| Formula | Symmetry | System | Theory | Result |
|---|---|---|---|---|
| BaSn₃ | #194 | r²SCAN geometry | DFT (PBEsol) | ballistic-limit conductance per cross-sectional area, current crossing the (0001) plane 0.649 ×10¹⁵ S/m²; ballistic-limit conductance per cross-sectional area, current crossing the (101̄0) plane 0.196 ×10¹⁵ S/m²; ballistic-limit conductance per cross-sectional area, current crossing the (112̄0) plane 0.199 ×10¹⁵ S/m²; ballistic-limit conductance per cross-sectional area, current crossing the (101̄1) plane 0.517 ×10¹⁵ S/m² |
| TiRhSi | #62 | r2SCAN-optimized geometry with lattice parameters b < a < c | LAK | ballistic-limit conductance per cross-sectional area, current crossing the (111) plane 0.487 ×10¹⁵ S/m² |